When cubic As6 Mg4 Pd7 [Im-3m, cubic] is calculated with r2SCAN, the volume is 16.8 A^3/atom.